DFT results

With PET-OMat-S (machine-learned potential), we obtain for Cd4 Hg2 S1 Se5 (P3m1) a formation energy per atom of -0.47 eV per atom.
Calculations on the cesium gold bromide Cs₅AuBr₄ (I4/mmm) with r²SCAN+D3(BJ)-ATM yield a formation energy per atom of -1.79 eV per atom.